Q: What does TASK give for the orthorhombic Mn₂ZrWO₈ (010) surface (Cmmm) (10.5 Å thick layer) (remark: not the ground state)?
A: The total magnetic moment per atom is 0.67 μB/atom.

Task: estimate the SevenNet-l3i5 (machine-learned potential) result for the tetragonal Ti₂RuNiSb₂ (110) surface (I4̄2d) (6.3 Å thick layer).
Answer: surface energy σ 1.24 J/m²

Task: estimate the rVV10 result for Sb substituting for S (site 2 of 7) in Ta3WS7Se (Cm) (1 in 21).
Answer: energy of substitution 2.53 eV

Q: What does r2SCAN+rVV10 give for a chromium-for-zinc substitution (Cr_Zn) in wurtzite-stannite Cu₂ZnSiS₄ (1 of 4 replaced)?
A: The energy of substitution is 0.74 eV.